BeHgZn2S4 in R3m was studied in PBEsol, where its C13 equals 50.43 GPa, its C33 equals 157.3 GPa, its C44 equals 28.35 GPa, its Poisson's ratio νH in the Hill approximation equals 0.320, its speed of sound (longitudinal, polycrystalline) equals 4.793 km/s and its isotropic aggregate VS equals 2.467 km/s.

Sc2RuPd in P4/mmm was studied in PBEsol, where its DOS near EF (about ±0.4 eV) equals 0.367 states/eV per atom.